First-principles data

r²SCAN on r²SCAN+rVV10 geometries run on O-precovered Ru(0001) (0.25 ML, hcp sites, 2×2), C atom (bonded to 2 F and C, and to Ru of the surface) of intact adsorbed hexafluorobutadiene, adsorbed at an areal density of 0.99/nm² (remark: at best metastable, as a reacted form is lower; a bond of the surface opens) finished: ground-state partial charge on C from Bader analysis = 1.06 e, final-state partial charge on C from Bader analysis, including the charge of the core hole = 0.25 e, Bader electron gain ΔN of the adsorbate in response to core ionization (overestimates the transferred charge) = 0.84
r²SCAN on r²SCAN+rVV10 geometries run on a-SiO₂ functionalized with OH at 4.1 groups/nm², C atom (in a molecule with no bond to the surface; bonded to 2 H and 2 C; 0.4 Å above the adsorbate-free surface's top heavy atom; one of 3 alike) of intact adsorbed HexSH, adsorbed at an areal density of 0.69/nm² (remark: one small patch, and a learned potential made the glass; the surface is metastable, as it has a lower form) finished: ground-state partial charge on C from Bader analysis = 0.04 e, final-state partial charge on C from Bader analysis, including the charge of the core hole = -1.09 e, Bader electron gain ΔN of the adsorbate in response to core ionization (overestimates the transferred charge) = 0.06, initial-state C 1s CLS range over like atoms (max − min) = 0.23 eV